Computed values

hybrid DFT (HSE06) predicts that Hg2SeTe3Zn2 (#6) has a calculated gap between the highest occupied and lowest unoccupied levels of 0.460 eV.
PBE0 predicts that the point defect Se_Br in Br6Cs2TiTl (#139) (1 of 18 replaced) has a calculated gap between the highest occupied and lowest unoccupied levels of 3.087 eV, a net spin magnetisation per cell of 2 Bohr magnetons and a max. atomic spin moment m_s of 0.911 Bohr magnetons.
hybrid DFT (HSE06) predicts that the point defect Hf_Lu in double perovskite BiLuO6Sr2 (1 of 4 replaced) has a calculated gap between the highest occupied and lowest unoccupied levels of 0.000 eV.
hybrid DFT (HSE06) gives Fe2OSe2Sr (#59) (remark: not the ground state; doubtful: differences from other cells or methods may come from unequal k-meshes, smearings or other settings) a calculated gap between the highest occupied and lowest unoccupied levels of 0.146 eV and a calculated largest spacing between adjacent energy levels near the Fermi level of 0.539 eV.
BEEF-vdW gives the point defect Te_i⁰ in BaCrCuTe3 (#11) (24 atoms per supercell) a calculated gap between the highest occupied and lowest unoccupied levels of 0.106 eV.
DFT (r2SCAN) predicts that the point defect Hf_Zr in PdSiZr (#62) (1 of 8 replaced) has a calculated gap between the highest occupied and lowest unoccupied levels of 0.000 eV.
hybrid DFT (HSE06) predicts that a Bi substitutional on Al (next to 3 C) in rhombohedral Al$_6$C$_3$N$_2$ (R$\bar{3}$m) (1 out of 18) has a calculated gap between the highest occupied and lowest unoccupied levels of 0.000 eV and a max. atomic spin moment m_s of 0.000 Bohr magnetons.
HISS gives the point defect B_Ge in clinoenstatite-type GeMgO3 (25% B doping) a calculated gap between the highest occupied and lowest unoccupied levels of 3.884 eV, a net spin magnetisation per cell of 1 Bohr magnetons and a max. atomic spin moment m_s of 0.708 Bohr magnetons.